Simulation summary

crystal, space group, system, functional, theoretical band-gap energy [eV]
trigonal HgBi2 (10-10) surface, "P-3m1, No. 164", slab thickness = 15.6 Å, v2-sregTM, 0.00
orthorhombic CuHgSI (100) surface, "Pna21, No. 33", slab thickness = 10.6 Å, DFT-r2SCAN, 1.32
tetragonal Mg2Sn5 (100) surface, "P4/mbm, No. 127", slab thickness = 10.4 Å, EV93, 0.00
KCuFCl2, I4/mcm, -, DFT-HSE06, 0.00
trigonal CaTlSbCl6 (11-20) surface, "P312, No. 149", slab thickness = 14.0 Å, DFT-HSE06, 4.02
Pt2Ni2Cu5Al, C2, "(100) surface, 6.3 Å film", DFT-HSE06, 0.00
Pb3S2Te, C2/c, "(010) surface, 6.5 Å film", DFT-r2SCAN, 0.00
monoclinic BaSeS, "Cc, No. 9", -, HSE06@PBE, 1.90